Task: estimate the OFR2 result for Ca₅PdCu₄ (P4/mmm) (remark: doubtful: it includes the strain energy of another functional's geometry).
Answer: enthalpy of formation -0.11 eV atom⁻¹

Q: What does PET-OMAD-S+D3(BJ) (machine-learned potential) give for Ag2I4BrCl (Pm)?
A: The enthalpy of formation is -0.45 eV atom⁻¹.

Q: What does r2SCAN give for Ag₂InF₅ (Cmcm)?
A: The enthalpy of formation is -1.95 eV atom⁻¹.

Task: estimate the r2SCAN result for Mn₄Ga₂GeC (P3̄m1).
Answer: enthalpy of formation -0.13 eV atom⁻¹

Task: estimate the SCAN+rVV10 result for HfTiFe4 (P-3m1) (remark: doubtful: it includes the strain energy of another functional's geometry).
Answer: enthalpy of formation -0.28 eV atom⁻¹

Q: What does TM give for HfZr₂Se₃Te₃ (P3m1) (remark: doubtful: it includes the strain energy of another functional's geometry)?
A: The enthalpy of formation is -1.15 eV atom⁻¹.

Q: What does r2SCAN give for AlIn3Ge4O14 (R-3m)?
A: The enthalpy of formation is -1.96 eV atom⁻¹.

Task: estimate the PET-OMat-S (machine-learned potential) result for BeIn₂SiN₄ (I4̄2m).
Answer: enthalpy of formation -0.44 eV atom⁻¹

Q: What does BLYP give for WBO₄ (I4̄)?
A: The enthalpy of formation is -2.14 eV atom⁻¹.

Q: What does HSE06 give for SiZrGe₂O₈ (P4̄2m) (remark: doubtful: it includes the strain energy of another functional's geometry)?
A: The enthalpy of formation is -2.30 eV atom⁻¹.

Q: What does MACE-MPA-0 (machine-learned potential) give for Sn3C2Si3 (P3m1)?
A: The enthalpy of formation is 0.17 eV atom⁻¹.

Q: What does PBEsol give for BaMg₂LaFe (P4/mmm)?
A: The enthalpy of formation is 0.07 eV atom⁻¹.

Task: estimate the MACE-MPA-0 (machine-learned potential) result for HgCu₇ (Fm3̄m).
Answer: enthalpy of formation 0.10 eV atom⁻¹

Task: estimate the r2SCAN result for Ti4Fe2IrRh (P4/mmm) (remark: doubtful: it includes the strain energy of another functional's geometry).
Answer: enthalpy of formation -0.58 eV atom⁻¹

Task: estimate the r2SCAN result for NbSn₂ (I4/mmm).
Answer: enthalpy of formation -0.05 eV atom⁻¹

Q: What does PBEsol give for SrAu₂Al₂ (P4/nmm)?
A: The enthalpy of formation is -0.66 eV atom⁻¹.